According to PET-OMAD-S (machine-learned potential), HfNbN2 in C2/m (C2/m order) has a volume of 11.0 Å3/atom.